DFT results

Calculations on Cd2SnSe4 [I-4] with DD-RSH-CAM with spin-orbit coupling yield a calculated lowest direct band-to-band transition energy minus band gap in DD-RSH-CAM of 0.00 eV.

Calculations on Sr₂SnSiO₆ [Fm-3m] with r2SCAN, averaged at 300 K yield an average effective mass of holes of 1.73 m_e.

With r2SCAN+rVV10, we obtain for K₃WO₃F₃ [R3] a calculated VBM–CBM gap of 5.05 eV. In the lab, K3WO3F3 (monoclinic, Cm) shows a band gap of 4.3 eV (298 K).

With r2SCAN+rVV10, averaged at 300 K, we obtain for Ca₂PI [R-3m] an average effective mass of holes of 1.91 m_e.

Calculations on KHf3N4 [R-3m] with DFT (PBEsol) yield a resistivity ρ at 300 K of 126.5 micro-ohm cm.

With r2SCAN+rVV10, we obtain for NaZrNSe [Pmmn] a theoretical density of 4.64 g/cm^3 and an energy above the lowest-energy combination of other phases of -10 meV/atom.

With r2SCAN+rVV10, we obtain for SrPdN [P4/mmm] a theoretical density of 6.20 g/cm^3, an E_coh of 4.31 eV atom⁻¹ and a N(E_F) of 0.436 per eV per atom.

Calculations on tetragonal lanthanum oxide chloride with optB86b-vdW yield a formation enthalpy of -3.41 eV atom⁻¹. In experiments on it, the formation enthalpy is -243.9 kcal/mol (298 K).

With DFT (PBE), we obtain for YSb₄Te₃ [Pm-3m] a formation enthalpy of -0.28 eV atom⁻¹.

Calculations on Na₂BaH₃I [I4mm] with HSE06 hybrid DFT yield a calculated VBM–CBM gap of 4.09 eV.

With r2SCAN meta-GGA, we obtain for MnRhAs [P-62m] a magnetic moment of 0.00 μB/atom.

Calculations on KYPd₂P₂ [P6₃/mmc] with DFT (PBEsol) yield an ω_log of 13.9 meV, a clean-limit London penetration depth of 56 nm, a coherence length ξ of the defect-free superconductor of 106 nm, a superconducting gap variation over the Fermi surface of 24 % and a product λ⟨ω²⟩ of EPC constant and mean square phonon frequency of 235 meV².

With vdW-DF-cx, we obtain for TlAuO₂ [Cmcm] a magnetic moment of 0.00 μB/atom.

Calculations on GaZrF₇ [Cmme] with r2SCAN meta-GGA yield a mean atomic volume of 11.9 Å3/atom.

Calculations on K₂Cu₃S₃ [P6₃/mcm] with r2SCAN+rVV10 yield a theoretical density of 3.26 g/cm^3, an energy above the lowest-energy combination of other phases of 72 meV/atom, an E_coh of 3.64 eV atom⁻¹ and a N(E_F) of 0.22 per eV per atom.

With a learned potential, quasi-harmonic to first order, on a structure that the potential relaxed and DFT didn't, we obtain for Be₃B₂N [P-6m2] a mean linear thermal expansivity at 300 K calculated with a machine-learned force field (MLFF) of 6.2 ×10⁻⁶ K⁻¹, an average linear CTE (300–1000 K, MLIP) of 9.5 ×10⁻⁶ K⁻¹, an average Grüneisen parameter at 300 K from a machine-learning potential of 1.12, a (∂P/∂T)_V at 300 K from a machine-learned interatomic potential of 3.56 MPa/K, a lattice thermal expansion coefficient (1/a)(da/dT) at 300 K with an ML potential of 6.2 ×10⁻⁶ K⁻¹ and a linear thermal expansion coefficient along the b axis at 300 K from a machine-learned potential of 6.2 ×10⁻⁶ K⁻¹.